Calculated properties

- AgHg2GaTe4 (space group I-42m, no. 121): r2SCAN+rVV10 states at Fermi level with spin-orbit coupling 0.008 per eV per atom
- W4Ni2C (space group Fd-3m, no. 227): r2SCAN meta-GGA states at Fermi level with spin-orbit coupling 0.53 per eV per atom, cohesive energy with spin-orbit coupling 6.80 eV/atom